Calculated properties

yttrium monosilicide (Cmcm), vacant yttrium site ($\mathrm{Va_{Y}}$) | DFT (r2SCAN) (remark: not checked against measurements) | migration volume ΔV$_m$ along [001] 5.3 Å³ | Vineyard attempt frequency along c 16 THz | unstable-mode frequency (magnitude) at the saddle point for diffusion along [001] 2.7 THz